{"formula": "SnGe5Si2", "sg": "P3m1", "xc": "r2SCAN-L", "remark": "doubtful: it includes the strain energy of another functional's geometry", "formation energy [eV atom⁻¹]": 0.07}
{"formula": "ScNiGe", "sg": "P-62m", "xc": "LDA", "remark": "doubtful: it includes the strain energy of another functional's geometry", "formation energy [eV atom⁻¹]": -0.84}